First-principles data

With HSE06 hybrid DFT, we obtain for Ni on Y's site in rhombohedral YOF [R-3m] a nearest-neighbor Ni-O distance (charge state +3) of 1.84 Å, a Ni dopant offset from the lattice site at q = +3 of 0.71 Å, a nearest-neighbor Ni-O distance (charge state +2) of 2.00 Å, a Ni dopant offset from the lattice site at q = +2 of 0.61 Å, a nearest-neighbor Ni-O distance (charge state 0) of 1.87 Å and a Ni dopant offset from the lattice site at q = 0 of 0.58 Å. With RPBE//rev-vdW-DF2, we obtain for the reaction TiCpCl3* → TiCpCl2* + Cl* on Si-terminated C54-TiSi2(111) precovered with 8.8 Cl per nm² (slab cell with a surface area of 1.36 nm²) (remark: the layer has a lower arrangement that the search missed; the surface itself rearranges; counts from the reactant's rearranged layer; the top may be too high, as its layer is in a higher form than the reactant's; the search may have missed a lower arrangement of the layer; may include a further rebuilding of the surface; no saddle, and the path may rise further) an energy of the highest point on the proposed path relative to the gas-phase reactant of 3.36 eV. Calculations on O bound to the Mo vacancy in hexagonal molybdenum phosphide (MoP) [P-6m2] (O with 2 Mo and 4 P neighbors, including Mo vacancy formation, chemical potentials from gaseous O2 for O and the pure element for Mo) with r2SCAN meta-GGA (remark: not checked against measurements) yield a dissolution energy neglecting zero-point vibrations of 1.64 eV and a solution energy E_sol including zero-point energy of 1.67 eV. With PBEsol on HSE06 geometries, we obtain for B on C's site next to O on C's site in C [Fd-3m] (charge 0, spin 1/2, about Cs symmetry, nucleus: C with 4 C at 1.53 to 1.55 Å, 2.33 Å from the atom with the most spin) a carbon-13 contact hyperfine coupling of 35.1 MHz, an axial component b of the carbon-13 hyperfine tensor (A∥ = a + 2b) of 4.10 MHz and a spin-up minus spin-down electron count in the atom's Voronoi cell of 0.036 electrons. With r2SCAN+rVV10, we obtain for S on Sb's site in free-standing monolayer antimonene (buckled honeycomb) a lowest-energy charge state for a mid-gap Fermi level of 0.00 e. With r2SCAN+rVV10, we obtain for a substrate-free HfO2 film 5 cation layers thick, cut parallel to the (111) plane of the non-polar Pbcn crystal (Miller indices referred to a 4.9 × 5.7 × 5.2 Å cell, under -3% biaxial strain, clean surfaces) (remark: not checked against measurements; it may have no barrier to the lower form; only metastable; the k-mesh can miss a band edge) an electron affinity from the bulk band edge for the surface with the higher vacuum level of 2.61 eV and an electron affinity χ of the lower-E_vac face, referenced to the bulk conduction band minimum of 1.87 eV. Calculations on the etch step NF3(g) → F (on 1 Ge) + NF2 (on 1 O) (NF3 breaking its N-F bond) on bare (110)-oriented rutile GeO2 surface (A_cell = 1.07 nm²) with r2SCAN+rVV10 (remark: not checked against measurements; sensitive to the slab's thickness) yield an E(TS) − E(adsorbed reactants) of 0.29 eV, an E_TS (relative to separated reactants) of -0.15 eV, a backward barrier of 1.69 eV and a largest energy rise from any state to a later one on the reaction profile (overall barrier) of 0.29 eV. Calculations on TiBr4 adsorbed on Al-terminated γ-TiAl(110) precovered with 6.6 C2H5 per nm² (1.37 nm² cell) with RPBE//rev-vdW-DF2 (remark: the same calculation in rev-vdW-DF2 missed its lab check on clean surfaces; the surface itself rearranges; may include the slab's own magnetism; the program warned about an electronic state; may include a further rebuilding of the surface) yield an E_ads (negative if bound) of 0.23 eV. Calculations on the gas-phase protolysis MoHCp(CO)3 + CH3OH → MoH(CH3O)(CO)3 + CpH with transition-state theory with Eckart tunneling on ωB97M-V//ωB97X-D3(BJ) (ωB97X-V for some structures) (remark: this method missed its lab check on rates) yield a log₁₀[k_∞(100 °C)/(cm³ molec⁻¹ s⁻¹)] of -36.7, a log₁₀[k_∞(200 °C)/(cm³ molec⁻¹ s⁻¹)] of -31.9, a log₁₀[k_∞(300 °C)/(cm³ molec⁻¹ s⁻¹)] of -28.8 and a log₁₀[k_∞(400 °C)/(cm³ molec⁻¹ s⁻¹)] of -26.5. Calculations on Co_4 on TiN(111) terminated by a complete O layer in the sites of the next N layer, with one-third of the O atoms carrying H (most favorable adsorption geometry found, cluster unreacted with the surface) with r2SCAN+rVV10 (remark: this method missed its lab check; rests on an intact structure that is metastable against reacting with the surface; an idealized termination) yield a binding energy per atom relative to isolated adatoms (positive = bound) of 0.86 eV, an E_(N−1) + E_1 − E_N (adsorbed clusters and isolated adatom) of 1.41 eV, an E_b = (E_slab + n E_atom − E_cluster/slab)/n of 2.64 eV and a ΔE of fission into supported clusters of size 2 and 2 of 1.92 eV. Calculations on the recoil ejection of Al from the surface of initially clean Al(111) with 29.0 F atoms added per nm² (kick along the outward normal to the Al atom, which has 6 Al-F and 3 Al-Al bonds to the surface and lies 0.98 Å below the highest atom, 0.83 nm² cell at 0 K) with r2SCAN molecular dynamics (remark: not checked against measurements) yield a residual outward E_k of escaped Al (est., E_recoil = 22.91 eV) of 0.95 eV and a residual outward E_k of escaped Al (est., E_recoil = 24.98 eV) of 3.43 eV. Calculations on a C atom (bonded to H, N and C, and to Pd of the surface; one of 2 alike) of intact adsorbed pyridine on adsorbate-free Pd (111) facet (coverage = 0.95/nm2) with r2SCAN+rVV10 yield a C-H bond distance of 1.09 Å, a C-N bond distance of 1.38 Å, an internuclear distance of the carbon-carbon bond of 1.42 Å, a C(adsorbate)-Pd(surface) bond distance of 2.21 Å and a z − z(top heavy atom of the adsorbate-free surface) of 2.1 Å. With PBEsol on HSE06 geometries, we obtain for N on O's site next to a vacancy of Al in θ-Al2O3 [C2/m] (charge -3, spin 1/2, on the Al site with 4 O at a mean 1.77 Å and the O site with 3 Al at a mean 1.83 Å, about Cs symmetry, nucleus: Al with 4 O at 1.76 to 1.83 Å, 2.47 Å from the atom with the most spin, mean of 2 alike) (remark: the isotropic part lacks core polarization) a ²⁷Al isotropic hyperfine coupling constant of -6.16 MHz and a ²⁷Al anisotropic hyperfine constant b (A∥ = a + 2b) of 0.61 MHz. With r2SCAN-D4/SMD//B3LYP-D4, we obtain for the aqueous cleavage of the Si-O bond of Si(OH)2-O in the ring Si(OH)2O(SiH2O)3 (a cluster model of SiO2) by HF2⁻ with NH4⁺ (with 3 extra water molecules treated explicitly, 1 mol L⁻¹ preassembled etchant, via an associative pathway) (remark: this method missed its lab check) a ΔG(separated reactants → reactant complex) at 25 °C of 10.1 kJ/mol, a Gibbs energy of activation for TS1 measured from the separated reactants (Si-F formation and H transfer, 25 °C) of 37.5 kJ/mol, a ΔG of the first intermediate (adduct) vs. separated reactants at 25 °C of 24.2 kJ/mol, a Gibbs free energy change from the separated reactants to the second intermediate, an adduct, at 25 °C of 37.6 kJ/mol, a ΔG‡ for Si-O bond cleavage via TS3 measured from the separated reactants at 25 °C of 39.7 kJ/mol and a relative free energy of the product complex (PC) at 25 °C, with the sum of the isolated reactants set to zero of 4.0 kJ/mol. Calculations on H3PO4 attack on SiF3-CH2SiH3 (a cluster representing SiC or SiCO) in water leading to Si–C cleavage (3 extra explicit H2O, [etchant] = 1 M, associative pathway) with LC-ωPBE-D3(BJ)/SMD//B3LYP-D4 (remark: this method missed its lab check) yield a ΔG(separated reactants → reactant complex) at 25 °C of 31.5 kJ/mol, a Gibbs energy of the first transition state relative to the separated reactants (2 Si-O bonds form, 25 °C) of 82.4 kJ/mol, a Gibbs free energy change for forming the intermediate adduct from the separated reactants at 25 °C of 55.6 kJ/mol, a free energy of the second transition state (Si–C bond breaking and hydrogen transfer) relative to the isolated reactants at 25 °C of 147.0 kJ/mol and a relative free energy of the product complex (PC) at 25 °C, with the sum of the isolated reactants set to zero of -58.2 kJ/mol. Calculations on a Zn atom (bonded to 4 O; 2.50 Å from the defect) at an O vacancy holding two H (charge 0; as two H on metals; the missing O was bonded to 2 Ga and 1 Zn; nearest metals Ga at 1.8 Å, Zn at 2.0 Å, Zn at 3.0 Å, Zn at 3.1 Å and Ga at 3.2 Å) in amorphous Ga-Zn oxide (Ga:Zn = 1:1) with LAK on r2SCAN geometries (remark: such values missed their lab check; a learned potential made the glass; includes a lasting rearrangement of the glass) yield an electric quadrupole interaction constant C_Q(⁶⁷Zn) of 17.0 MHz.